Calculated properties

The reaction O-H* + HfI4 → O-HfI3* + HI at a full inhibitor layer of aniline (bound by aniline + OH* → C6H6N* + H2O; 4.2 per nm²) on amorphous HfO2 with 6.7 OH per nm² (1.19 nm² cell) was studied in HSE06-D3(BJ)//r2SCAN+rVV10 (remark: not checked against measurements; one patch of a glass that a learned potential made; other bonds change too), where its adsorbed-product state energy with respect to the isolated reactants equals 0.45 eV and its E(separated products) − E(separated reactants) equals -0.45 eV.
Within rev-vdW-DF2, the reaction Ti(CH3CH(CH3)O)2(NH3)* → Ti(CH3CH(CH3)O)2(NH2)* + H* on N/Ti-terminated TiN(100) (remark: this method puts whole depositions too far uphill) is found to have a reaction energy E_rxn, non-interacting separate adsorbates of -0.31 eV.
An In atom (neighbours O at 2.09, 2.10, 2.17, 2.21, 2.32 and 2.40 Å; nearest metal Zn at 3.06 Å; 7.09 Å from the defect) at an O vacancy holding one H (charge 0; as H on metal; the missing O was bonded to 1 In, 2 Ga and 1 Zn; nearest metals Ga at 1.8 Å, In at 2.5 Å, Ga at 2.6 Å, Zn at 2.6 Å and Zn at 3.3 Å) in low-density amorphous structure of InGaZnO4 at 5.53 grams per cubic centimetre was studied in HSE06 on r2SCAN geometries (remark: a learned potential made the glass; it may ionize in a larger cell; this form is never the stable one in HSE06), where its l = 0 component of the spin population in the atom's PAW augmentation sphere equals 0.002 electrons, its l = 1 projected spin population in the atom's PAW augmentation sphere equals 0.000 electrons and its d-orbital spin population in the atom's PAW sphere equals 0.000 electrons.
Within ωB97M-V/C-PCM//B3LYP-D4, aqueous acid attack by H3O⁺ on cluster-modeled GaP (Ga(OH)2(H2O)-PH2) with hydrolytic Ga-P bond rupture (hydrolysis reaction, 4 additional explicit waters, etchant concentration 1 mol/L) (remark: this method missed its lab check; includes the metal's uptake of water; the metal may hold too few waters) is found to have a free energy of the pre-reaction complex with respect to the isolated reactants at 25 °C of -30.7 kJ/mol, a ΔG(TS1) vs. separated reactants (H transfer, 25 °C) of 37.0 kJ/mol, a relative Gibbs free energy of the intermediate at 25 °C (bond not yet cleaved, nothing new on the metal centre apart from water, separated reactants = 0) of -1.1 kJ/mol and a relative free energy of the product complex (PC) at 25 °C, with the sum of the isolated reactants set to zero of -25.1 kJ/mol.
Within ωB97M-V/SMD//B3LYP-D4, the intermediate in the aqueous cleavage of the Ge-Ge bond of GeH(GeH3)(OH)-GeH3 (a cluster model of germanium) by water (3 further explicit waters, in pure water, direct path with no adduct; at this point: with the bond broken and a new group on the center) is found to have an intrinsic atomic orbital (IAO) charge on the Ge center of 1.01 e and an intrinsic atomic orbital (IAO) charge of the departing germanium of -0.30 e.
Within CCSD(T) with measured sublimation enthalpies and rev-vdW-DF2's formation energy of the solid, the reaction Pt(CH3)2(CO)2(g) + 1/3 Si3H8(g) → PtSi(s) + 2 CO(g) + 4/3 H2(g) + 2 CH3(g) is found to have a ΔH(298 K) of reaction of 1.43 eV.
Within RPBE, ZrB2 (P6/mmm, hexagonal) (AlB2-type, (10-10)[-12-10] shear, other stress components relaxed) (remark: the same calculation in r2SCAN missed its lab check) is found to have a theoretical strength in shear τ_th (first local maximum of the Cauchy stress) of 35.2 GPa.
Within r2SCAN+rVV10, Ce-substituted Pbca HfO2 (antipolar orthorhombic), Ce/(all cations) = 25% (zero stress, one Hf24Ce8O64 special quasirandom structure (SQS)) is found to have a cell volume normalized per cation site of 34.97 Å^3.
The etch reaction ZnO(s) + 2 HCl(g) + THF(g) → ZnCl2(THF)(g) + H2O(g) of bulk ZnO crystal (P63mc) was studied in rev-vdW-DF2//r2SCAN+rVV10 (remark: only r2SCAN+rVV10 has a lab check's verdict), where its total reaction energy per atom removed equals -0.82 eV.
Within optB88-vdW//rev-vdW-DF2, the reaction SiI3OCH3* → SiI2OCH3* + I* on Si-terminated TaSi2(10-12) (remark: the same calculation in rev-vdW-DF2 missed its lab check) is found to have an activation energy from the adsorbed reactant of 0.21 eV and a transition-state energy referenced to the vapor-phase reactant of -0.57 eV.
The reaction GeH3SiH3(g) → GeH2SiH3* + H* (dissociative adsorption) at the two atoms of one dimer (bare Si and bare Si) on (2×1) Si(001) at zero adsorbate coverage (lateral cell size 2.36 nm²) was studied in transition-state theory on HSE06-D3(BJ)//r2SCAN+rVV10 (remark: r2SCAN+rVV10 missed its lab check on barriers), where its log10(k/s⁻¹) from the adsorbed state at 1000 °C equals 11.2.
Within PBE0-D3(BJ)//ωB97X-D3(BJ), the gas-phase dissociative ionization e⁻ + SiCpMe → SiMe + Cp⁺ + 2 e⁻ (remark: not checked against measurements) is found to have a thermodynamic energy threshold E_thr at 0 K of 11.27 eV.